crystal; space group; case; functional; density [g/cm³]; cohesive energy [eV/atom]
O5 Sc2 Zr1; P2_1/c, monoclinic; non-spin-polarized; r²SCAN+rVV10; 4.57; 7.37